Simulation summary

With HISS, we obtain for V_O–H complex near the a-ZrO$_2$/a-Al$_2$O$_3$ interface (depth in a-Al$_2$O$_3$ = 1.9 Å, relative to interface 1) (remark: one site in one model; one charge is only metastable; the passivant doesn't stay bonded at the defect; includes a wider rearrangement of the stack; the same calculation in HSE06 missed its lab check) an ε(+3/+2) − E$_{VBM}$, a-ZrO$_2$ of 6.14 eV.